Simulation summary

When Se substituting for Cl (next to 2 Zn) in tetragonal ordered Mg0.5Zn0.5Cl2 [P-4m2, tetragonal] (x_Se = 12.5%) is calculated with r2SCAN+D3(BJ), the total spin moment ms of the cell is 0.998 μB and the largest local magnetic moment (spin contribution) is 0.544 μB. We ran PBE0 on neutral antisite Mo on the Se sublattice in 2H-molybdenum diselenide (24-site supercell) and found that its total spin moment ms of the cell is 2 μB and its largest local magnetic moment (spin contribution) is 2.171 μB. We ran GGA-PBE on a neutral Sr vacancy in SrHfMoO6 [F-43m] (36-atom cell) (remark: doubtful) and found that its total spin moment ms of the cell is 1.998 μB. We ran r²SCAN on Sb substituting for S (site 1 of 2) in orthorhombic lithium hydrosulfide [Pmc2_1, orthorhombic] (1 of 8 replaced) and found that its total spin moment ms of the cell is 1 μB and its largest local magnetic moment (spin contribution) is 0.335 μB. When H substituting for O (4-fold site) in orthorhombic ordered Hf0.25Ti0.25Zr0.5O2 [Fmm2, orthorhombic] (1 of 16 replaced) is calculated with GGA-PBEsol (remark: doubtful: it relaxed to a cell whose proportions differ from the given one's by over 8%), the total spin moment ms of the cell is 1 μB and the largest local magnetic moment (spin contribution) is 0.502 μB. We ran r2SCAN+D3(BJ) on Sb substituting for Se (site 1 of 2) in MoSeS [P-3m1] (8.33% Sb) and found that its total spin moment ms of the cell is 0.996 μB and its largest local magnetic moment (spin contribution) is 0.141 μB. We ran r2SCAN+D3(BJ) on In substituting for Cd in trigonal ordered Cd0.25Zn0.75S [P3m1, trigonal] (1 of 4 replaced) (remark: doubtful: the moment doesn't fit the electron count, so bands are partly filled on this k-mesh) and found that its total spin moment ms of the cell is 0.889 μB and its largest local magnetic moment (spin contribution) is 0.151 μB. When Pb substituting for Bi (site 2 of 2) in rhombohedral Bi2FeAlO6 [R3, rhombohedral] (1 of 6 replaced) is calculated with revTPSS, the total spin moment ms of the cell is 14 μB and the largest local magnetic moment (spin contribution) is 3.977 μB. We ran GGA-PBE on Al substituting for Ge in rhombohedral ordered Ge0.5Si2.5N4 [R-3m, rhombohedral] (1 of 4 replaced) (remark: doubtful) and found that its total spin moment ms of the cell is 0.062 μB and its largest local magnetic moment (spin contribution) is 0.003 μB. When a neutral Cl vacancy defect (5-fold site) in cubic Li6VCl8 [Fm-3m, cubic] (30-site supercell) is calculated with GGA-PBE, the total spin moment ms of the cell is 7 μB and the largest local magnetic moment (spin contribution) is 3.748 μB. When Br substituting for S in wurtzite zinc sulphide (doped with 25% bromine and biaxially strained by -0.5% in the (0001) plane) is calculated with r²SCAN (remark: doubtful), the total spin moment ms of the cell is 0.246 μB and the largest local magnetic moment (spin contribution) is 0.051 μB. When Ta substituting for Ti in TiSi2O6 [C222] (1 in 4) is calculated with r2SCAN+rVV10, the total spin moment ms of the cell is 1 μB and the largest local magnetic moment (spin contribution) is 0.250 μB. When a neutral Al interstitial in InAl4P5 [Cm] (30-atom cell) is calculated with GGA-PBE (remark: doubtful), the total spin moment ms of the cell is 0.338 μB and the largest local magnetic moment (spin contribution) is 0.008 μB. We ran PBE+rVV10L on S substituting for N (next to 1 Ge and 2 Si) in monoclinic GeSiN2O [P2_1, monoclinic] (x_S = 8.33%) and found that its total spin moment ms of the cell is 0.999 μB and its largest local magnetic moment (spin contribution) is 0.294 μB. We ran GGA-PBEsol on P substituting for C (site 3 of 4) in trigonal VSi3C4 [P3m1, trigonal] (1 of 16 replaced) (remark: doubtful) and found that its total spin moment ms of the cell is 2.967 μB. We ran GGA-PBEsol on a neutral N self-interstitial in cubic germanium nitride [I-43d, cubic] (28-site supercell) and found that its total spin moment ms of the cell is 1 μB and its largest local magnetic moment (spin contribution) is 0.464 μB.